PBE gives monoclinic SnHfZn2N4 (Pc, no. 7) (uniaxial [010] strain of +0.75%) (remark: doubtful) a mh* (harmonic average over directions) of 1.453 m0. PET-OMAD-S (machine-learned potential) predicts that MgZn3O4 (Amm2) (-2% uniaxial strain along [100]) has a mean atomic volume of 12.3 Å^3/atom. PBEsol gives cubic NiSi2 (nickel disilicide) (Fm-3m, no. 225) a total density of states (TDOS) at EF of 0.296 states/eV per atom and a mean Fermi velocity ⟨vF⟩ of 6.649 10⁵ m/s. TPSS predicts that cubic BeAu (Pm-3m, no. 221) has a DOS within ~0.2 eV of EF of 0.235 states/eV per atom, a mean Fermi velocity ⟨vF⟩ of 13.27 10⁵ m/s and a structural energy difference relative to the P213 form of 14.14 meV per atom. mBJ predicts that orthorhombic NbBiPb2O6 (Amm2, no. 38) ((010) biaxial strain, ε = -1%) has an effective mass of electrons of 0.77 m0. PBEsol gives monoclinic Hg4Pb4S7Se (Cm, no. 8) (using the Pb4Cd4S7Se cell parameters) an average nearest-neighbor distance of 2.615 Å and a mean Hg-site bond distance (CN = 4) of 2.564 Å. PBEsol gives monoclinic GeSi5N8 (Pm, no. 6) ((001) biaxial strain, ε = -2%) a mh* (harmonic average over directions) of 1.224 m0 and a ⟨σ∥⟩ (tension positive) of -9.222 GPa. PBEsol predicts that Mo2HfTiO8 (Immm) (on the lattice of Zr2HfTiO8) has a magnetic moment per atom of 0.33 μ_B/atom. PBEsol predicts that cubic Ru2NbTi (Fm-3m, no. 225) has a crystal density of 9.619 g/cm³, an average nearest-neighbor distance of 2.679 Å, an a-axis lattice constant of 6.187 Å and a mean Nb-site bond distance (CN = 8) of 2.679 Å. PBEsol gives rhombohedral ZnCdS2 (R3m, no. 160) a minimum optical phonon frequency ω_min at the Γ point (imaginary modes negative) of 52.17 cm^-1. PET-OMat-S (machine-learned potential) gives W2CrO9 (P4/mmm) a minimum optical phonon frequency ω_min at the Γ point (imaginary modes negative) of -234.5 cm^-1. PBEsol gives orthorhombic CoAl (cobalt aluminide) (Pmm2, no. 25) (space group Pmm2 prior to optimization) a computed band gap of 0.00 eV. Experimentally, CoAl (Pm-3m) has a band gap of 0 eV (metallic, no gap).